formula & space group & case & theory & remark & specific surface energy [J/m²] \\
\hline
(101̄2)-oriented hexagonal BaPtSb surface & P6₃/mmc & - & DFT-r2SCAN & - & 0.6 \\
Cu6Ge & R-3m & (11-20) surface & DFT-r2SCAN & - & 1.3 \\
(101̄3)-oriented trigonal AgCdZnTe₃ surface & P3̄m1 & - & r2SCAN+rVV10 & perhaps lowered by a distortion & 0.3 \\
tetragonal KBa₂O(AsO₄) & I4/mcm & (1 1 2) slab & DFT-r2SCAN & - & 0.6 \\
(1 0 0)-oriented orthorhombic CaNd₂Os₃Si₉ surface & Fmm2 & - & DFT-r2SCAN & - & 1.5 \\
(0001)-oriented trigonal NaLi₂In₄Rh₅F₃₀ surface & P3̄ & alternative slab cut & DFT-r2SCAN & may be polar & 1.2 \\
(1 1 1)-oriented monoclinic K₂Cd₃Te₄ surface & Pm & - & r2SCAN+rVV10 & - & 0.3 \\
(1 0 0)-oriented orthorhombic ZrNiGe surface & Pnma & spin polarisation off & r2SCAN+rVV10 & - & 2.5 \\
(1 1 1)-oriented tetragonal VW₄Ge₂Si surface & I4/mcm & - & DFT-r2SCAN & - & 2.3 \\
GeSe2 & Fdd2 & (111) surface & r2SCAN+rVV10 & perhaps lowered by a distortion & 0.3 \\
(1 0 1)-oriented orthorhombic Ni₃GaAlSi₄ surface & Imm2 & spin polarisation off & DFT-r2SCAN & - & 1.4 \\
CuHgZnBeAlTe5 & C2 & (101) surface & r2SCAN+rVV10 & - & 0.5 \\
(0 1 0)-oriented monoclinic CsBiTe₂ surface & C2/c & - & r2SCAN+rVV10 & - & 0.2 \\
(1 1 0)-oriented cubic double perovskite strontium aluminum tantalate surface & - & - & DFT-r2SCAN & - & 1.6 \\
(1 1 0)-oriented orthorhombic CuAl₂PN₄ surface & Pmn2₁ & - & DFT-r2SCAN & - & 1.8 \\
(3 1 2)-oriented orthorhombic CuSi₂P₃ surface & Imm2 & - & DFT-r2SCAN & - & 1.0 \\
(1 1 1̄)-oriented monoclinic Na₃Li₄SrAg₂Mg₂Te₈ surface & C2 & - & DFT-r2SCAN & - & 0.3 \\
(101̄1)-oriented rhombohedral Ni₂ZnGe₃ surface & R3m & spin polarisation off & DFT-r2SCAN & - & 1.2 \\
(1 1 0)-oriented monoclinic PdSn₇Si₁₆O₄₈ surface & P2 & - & DFT-r2SCAN & - & 1.1 \\
(101̄2)-oriented hexagonal Sc₂HfCO₂ surface & P6₃/mmc & - & DFT (LDA) & - & 1.9 \\
(0 1 1)-oriented orthorhombic Ac₃SnS₂ surface & Pmma & - & DFT-r2SCAN & - & 0.7 \\
(1 0 0)-oriented monoclinic RaCu₂ThS₄ surface & P2₁ & - & DFT-r2SCAN & - & 0.5 \\
(1 0 1)-oriented tetragonal nickel ferrite surface & I4̄2d & - & DFT-r2SCAN & may be polar & 1.7 \\
(1 1 0)-oriented tetragonal Hf₅Ru₈In₅ surface & I4/m & - & DFT-r2SCAN & - & 1.5 \\